formula & system & theory & ΔE vs. the undeformed cell [meV per atom] & σ (uniaxial, tension positive) [GPa] \\
\hline
tetragonal Cu2HgI4 & +3% [001] uniaxial strain & GFN1-xTB (tight binding) & 2.022 & 0.659 \\